r2SCAN predicts that the coincidence interface of RhAl(110) with O-terminated α-quartz SiO2(0001) (matched at 10:6 surface cells, rotated by 0°, SiO2 strained by 0.9% and -1.1%) (remark: an idealized interface; a lower structure may exist; the partner has distorted) has a shortest Al-O distance across the interface of 1.72 Å, a shortest Al-Si distance across the interface of 2.69 Å, a shortest Rh-O distance across the interface of 2.26 Å and a shortest Rh-Si distance across the interface of 3.27 Å.